Computed values

compound & space group & case & functional & remark & ρ$_{0}$ [μΩ·cm] & residual resistivity per unit defect concentration [μΩ cm per % of sites] \\
\hline
Si$_{2}$Zr & Cmcm & randomly distributed Si vacancies, 4% of Si sites, equivalent to 2.9 per 100 total lattice sites, no thermal vibrations, isotropic average & r2SCAN + Kubo-Greenwood on PBEsol geometries & not checked against measurements & 146 & 50 \\